Computed values

Mg2Sc3Pd4 (P-3m1), (10-10) surface, 7.9 Å film
functional: HISS
mean density of states in a window of roughly ±0.2 eV centred on EF: 0.507 states/eV per atom

CdSe (P42/mnm, No. 136), (001) surface, 8.6 Å film
functional: DFT-HSE06
surface energy per unit area: 0.33 J/m^2